Computed values

Formula; Symmetry; System; Theory; Remark; Result
4H-SiC; -; Mg substitutional on Si, lowest-energy structure taken separately for each charge; DFT (r2SCAN); not checked against measurements; "minimum principal component of the elastic dipole tensor for q = 0 (positive = expansive) 8.6 eV; median of the three elastic dipole tensor eigenvalues for the defect with charge 0 (positive when the crystal tends to expand) 8.6 eV; highest principal component of the elastic dipole tensor, P_max (charge state 0, positive for expansion of the host) 14.2 eV"
ordered Hf₀.₅Zr₀.₅O₂; Pc; vacant O site neighboring an Al substitutional on Zr, ordered phase of the alloy, minimum-energy defect configuration at each q; hybrid DFT (HSE06); not checked against measurements; "minimum eigenvalue of the elastic dipole tensor P(q = +1), electron chemical potential at the VBM (positive for a defect that expands the host) -7.5 eV; second-largest principal value of the elastic dipole tensor Pij at q = +1 with the Fermi level at the valence band edge (positive sign for expansion) -0.4 eV; largest principal value of the elastic dipole tensor in charge state +1 with the Fermi level at the VBM (positive for lattice expansion) 6.1 eV"
Rh; Fm-3m; Mg-vacancy complex, in the energetically most favorable arrangement on its migration route; RPBE; the same calculation in PBEsol missed its lab check; "lowest principal value of the force dipole tensor (positive when it dilates the crystal) -4.8 eV; P2, elastic dipole tensor eigenvalue with P1 ≤ P2 ≤ P3 (positive for expansion) -3.4 eV; largest principal value of the elastic dipole tensor (positive for lattice expansion) -1.7 eV"
diamond cubic Si; Fd-3m; Al on Si's site next to B on Si's site, in its lowest form at each charge; DD-r2SCAN; the pair may not be bound; "minimum eigenvalue of the elastic dipole tensor P(q = -2), electron chemical potential at the VBM (positive for a defect that expands the host) -8.2 eV; second-largest principal value of the elastic dipole tensor Pij at q = -2 with the Fermi level at the valence band edge (positive sign for expansion) -8.2 eV; largest principal value of the elastic dipole tensor in charge state -2 with the Fermi level at the VBM (positive for lattice expansion) -7.3 eV"
ferroelectric orthorhombic HfO₂; -; oxygen divacancy, lowest-energy structure taken separately for each charge; DFT (r2SCAN); not checked against measurements; "minimum principal component of the elastic dipole tensor for q = 0 (positive = expansive) -10.1 eV; median of the three elastic dipole tensor eigenvalues for the defect with charge 0 (positive when the crystal tends to expand) -4.6 eV; highest principal component of the elastic dipole tensor, P_max (charge state 0, positive for expansion of the host) -3.2 eV"
wurtzite GaN; P63mc; Ge on Ga's site next to a vacancy of Ga, in the lowest form on its migration path; DFT (r2SCAN); "a rival form or path lies close; not checked against measurements"; "minimum eigenvalue of the elastic dipole tensor P(q = -2), electron chemical potential at the VBM (positive for a defect that expands the host) 0.1 eV; second-largest principal value of the elastic dipole tensor Pij at q = -2 with the Fermi level at the valence band edge (positive sign for expansion) 0.4 eV; largest principal value of the elastic dipole tensor in charge state -2 with the Fermi level at the VBM (positive for lattice expansion) 4.8 eV"
monoclinic ZrO₂; P2₁/c; vacant O site neighboring a N substitutional on O, in the energetically most favorable arrangement on its migration route; DFT-PBEsol; "a rival form or path lies close; not checked against measurements"; "minimum eigenvalue of the elastic dipole tensor P(q = +1), electron chemical potential at the VBM (positive for a defect that expands the host) -2.9 eV; second-largest principal value of the elastic dipole tensor Pij at q = +1 with the Fermi level at the valence band edge (positive sign for expansion) 2.0 eV; largest principal value of the elastic dipole tensor in charge state +1 with the Fermi level at the VBM (positive for lattice expansion) 3.1 eV"
wurtzite AlN; P6₃mc; H interstitial neighboring a Ge substitutional on Al, lowest-energy structure taken separately for each charge; DFT (r2SCAN); not checked against measurements; "minimum principal component of the elastic dipole tensor for q = 0 (positive = expansive) 2.7 eV; median of the three elastic dipole tensor eigenvalues for the defect with charge 0 (positive when the crystal tends to expand) 3.2 eV; highest principal component of the elastic dipole tensor, P_max (charge state 0, positive for expansion of the host) 8.9 eV"
monoclinic Ga₂O₃; -; Cu interstitial, in the energetically most favorable arrangement on its migration route; DFT-PBEsol; not checked against measurements; "minimum eigenvalue of the elastic dipole tensor P(q = +1), electron chemical potential at the VBM (positive for a defect that expands the host) 8.8 eV; second-largest principal value of the elastic dipole tensor Pij at q = +1 with the Fermi level at the valence band edge (positive sign for expansion) 10.9 eV; largest principal value of the elastic dipole tensor in charge state +1 with the Fermi level at the VBM (positive for lattice expansion) 14.8 eV"
cubic diamond (C); -; substitutional Zn, lowest-energy structure taken separately for each charge; hybrid DFT (HSE06); -; "minimum eigenvalue of the elastic dipole tensor P(q = -1), electron chemical potential at the VBM (positive for a defect that expands the host) 21.8 eV; second-largest principal value of the elastic dipole tensor Pij at q = -1 with the Fermi level at the valence band edge (positive sign for expansion) 33.8 eV; largest principal value of the elastic dipole tensor in charge state -1 with the Fermi level at the VBM (positive for lattice expansion) 33.8 eV"
rhombohedral AlLaO₃; -; oxygen–lanthanum divacancy, lowest-energy structure taken separately for each charge; HSEsol; "rough, as the host's stress is far from linear; not checked against measurements"; "minimum eigenvalue of the elastic dipole tensor P(q = -1), electron chemical potential at the VBM (positive for a defect that expands the host) -7.6 eV; second-largest principal value of the elastic dipole tensor Pij at q = -1 with the Fermi level at the valence band edge (positive sign for expansion) 0.7 eV; largest principal value of the elastic dipole tensor in charge state -1 with the Fermi level at the VBM (positive for lattice expansion) 4.3 eV"
α-Al2O3; R-3c; F on O's site next to a vacancy of O, in its lowest form at each charge; hybrid DFT (HSE06); not checked against measurements; "minimum eigenvalue of the elastic dipole tensor P(q = -1), electron chemical potential at the VBM (positive for a defect that expands the host) 5.8 eV; second-largest principal value of the elastic dipole tensor Pij at q = -1 with the Fermi level at the valence band edge (positive sign for expansion) 11.0 eV; largest principal value of the elastic dipole tensor in charge state -1 with the Fermi level at the VBM (positive for lattice expansion) 25.5 eV"
cubic In₂O₃; -; Li interstitial, in the energetically most favorable arrangement on its migration route; DFT-PBEsol; not checked against measurements; "minimum eigenvalue of the elastic dipole tensor P(q = +1), electron chemical potential at the VBM (positive for a defect that expands the host) 4.6 eV; second-largest principal value of the elastic dipole tensor Pij at q = +1 with the Fermi level at the valence band edge (positive sign for expansion) 5.8 eV; largest principal value of the elastic dipole tensor in charge state +1 with the Fermi level at the VBM (positive for lattice expansion) 7.7 eV"
anatase TiO2; I41/amd; vanadium (V, which isn't a vacancy) on Ti's site, in its lowest form at each charge; DFT (r2SCAN); "the supercell may bias an open shell's anisotropy; not checked against measurements"; "minimum principal component of the elastic dipole tensor for q = 0 (positive = expansive) -3.2 eV; median of the three elastic dipole tensor eigenvalues for the defect with charge 0 (positive when the crystal tends to expand) -1.1 eV; highest principal component of the elastic dipole tensor, P_max (charge state 0, positive for expansion of the host) 0.4 eV"
β-Si₃N₄; -; O interstitial neighboring an Al substitutional on Si, lowest-energy structure taken separately for each charge; hybrid DFT (HSE06); "the supercell may bias an open shell's anisotropy; not checked against measurements"; "minimum principal component of the elastic dipole tensor for q = 0 (positive = expansive) 9.2 eV; median of the three elastic dipole tensor eigenvalues for the defect with charge 0 (positive when the crystal tends to expand) 10.5 eV; highest principal component of the elastic dipole tensor, P_max (charge state 0, positive for expansion of the host) 13.9 eV"
wurtzite ZnO; P63mc; interstitial Cu, in the lowest form on its migration path; DFT (r2SCAN); "a rival form or path lies close; not checked against measurements"; "minimum eigenvalue of the elastic dipole tensor P(q = +1), electron chemical potential at the VBM (positive for a defect that expands the host) 13.4 eV; second-largest principal value of the elastic dipole tensor Pij at q = +1 with the Fermi level at the valence band edge (positive sign for expansion) 14.3 eV; largest principal value of the elastic dipole tensor in charge state +1 with the Fermi level at the VBM (positive for lattice expansion) 17.8 eV"
ZnGaInO₄; P2/m; Co substitutional on Ga, ordered cation sublattice, most stable configuration taken separately for each charge state; DFT (r2SCAN); "the spin is unsure; the supercell may bias an open shell's anisotropy; not checked against measurements"; "minimum eigenvalue of the elastic dipole tensor P(q = +1), electron chemical potential at the VBM (positive for a defect that expands the host) -0.9 eV; second-largest principal value of the elastic dipole tensor Pij at q = +1 with the Fermi level at the valence band edge (positive sign for expansion) -0.8 eV; largest principal value of the elastic dipole tensor in charge state +1 with the Fermi level at the VBM (positive for lattice expansion) 0.7 eV"
α-MoSi₂; -; Mo-on-Si antisite; RPBE; not checked against measurements; "lowest principal value of the force dipole tensor (positive when it dilates the crystal) 7.0 eV; P2, elastic dipole tensor eigenvalue with P1 ≤ P2 ≤ P3 (positive for expansion) 8.2 eV; largest principal value of the elastic dipole tensor (positive for lattice expansion) 11.4 eV"
α-Ti; P6₃/mmc; substitutional Ir; DFT (r2SCAN); the same calculation in PBEsol missed its lab check; "lowest principal value of the force dipole tensor (positive when it dilates the crystal) -7.0 eV; P2, elastic dipole tensor eigenvalue with P1 ≤ P2 ≤ P3 (positive for expansion) -4.4 eV; largest principal value of the elastic dipole tensor (positive for lattice expansion) 1.0 eV"
zircon-type ZrSiO₄; -; zirconium–oxygen divacancy, lowest-energy structure taken separately for each charge; hybrid DFT (HSE06); not checked against measurements; "minimum principal component of the elastic dipole tensor for q = 0 (positive = expansive) -3.7 eV; median of the three elastic dipole tensor eigenvalues for the defect with charge 0 (positive when the crystal tends to expand) 11.1 eV; highest principal component of the elastic dipole tensor, P_max (charge state 0, positive for expansion of the host) 22.6 eV"
hexagonal close-packed Ru; -; substitutional Mg; DFT-PBEsol; this method missed its lab check; "lowest principal value of the force dipole tensor (positive when it dilates the crystal) 3.8 eV; P2, elastic dipole tensor eigenvalue with P1 ≤ P2 ≤ P3 (positive for expansion) 3.8 eV; largest principal value of the elastic dipole tensor (positive for lattice expansion) 8.2 eV"
Nb; Im-3m; Co-vacancy complex, in the energetically most favorable arrangement on its migration route; DFT (r2SCAN); the same calculation in PBEsol missed its lab check; "lowest principal value of the force dipole tensor (positive when it dilates the crystal) -17.3 eV; P2, elastic dipole tensor eigenvalue with P1 ≤ P2 ≤ P3 (positive for expansion) -17.3 eV; largest principal value of the elastic dipole tensor (positive for lattice expansion) -15.7 eV"
θ-Al₂Cu; -; Zr substitutional on Cu; RPBE; not checked against measurements; "lowest principal value of the force dipole tensor (positive when it dilates the crystal) 2.1 eV; P2, elastic dipole tensor eigenvalue with P1 ≤ P2 ≤ P3 (positive for expansion) 11.6 eV; largest principal value of the elastic dipole tensor (positive for lattice expansion) 20.6 eV"
Ge-I; -; substitutional Cu, lowest-energy structure taken separately for each charge; DFT (r2SCAN); the spin is unsure; "minimum eigenvalue of the elastic dipole tensor P(q = -1), electron chemical potential at the VBM (positive for a defect that expands the host) -8.9 eV; second-largest principal value of the elastic dipole tensor Pij at q = -1 with the Fermi level at the valence band edge (positive sign for expansion) 1.5 eV; largest principal value of the elastic dipole tensor in charge state -1 with the Fermi level at the VBM (positive for lattice expansion) 1.5 eV"